[rev-vdW-DF2//r2SCAN+rVV10] (110) surface of silicon with every outermost atom terminated by a single hydrogen atom, etch step (*Si)(*SiH)2Si• + CF3I(g) → (*Si)(*SiH)2SiI + CF3(g) (the dangling bond taking I from CF3I), simulation box with 1.25 nm² in-plane area (remark: r2SCAN+rVV10 missed its lab check on barriers; a barrierless path may exist; semilocal DFT tends to lower or remove radicals' barriers; the saddle may be that of another motion): activation barrier (from the adsorbed state) = 0.02 eV, transition-state energy (relative to the separated reactants) = -0.26 eV, reverse barrier (from the adsorbed products) = 0.40 eV, overall barrier (largest rise from any state to a later one, desorption included) = 0.17 eV